r²SCAN+rVV10 run on orthorhombic Mn1 Ni1 Sn1 Te3 (No. 63) finished: ΔH_f = -0.28 eV per atom
r²SCAN+rVV10 run on triclinic Br8 Na1 Tc2 (No. 2) finished: ΔH_f = -0.74 eV per atom
DFT (r2SCAN) run on La8Ge5Se (I-4) finished: ΔH_f = -1.12 eV per atom
DFT (r2SCAN) run on trigonal Ag1 O9 Pu2 Rb3 (No. 164) finished: ΔH_f = -2.10 eV per atom
r²SCAN+U run on trigonal Br6 K1 Np1 Sr1 (No. 163) finished: ΔH_f = -2.11 eV per atom
DFT (r2SCAN) run on rhombohedral Rh3 Ta1 (No. 166) finished: ΔH_f = -0.63 eV per atom
DFT (r2SCAN) run on Zr3TaV8 (R3m) finished: ΔH_f = 0.04 eV per atom
DFT (r2SCAN) run on NaZnSiO3(OH) (P212121) finished: ΔH_f = -2.16 eV per atom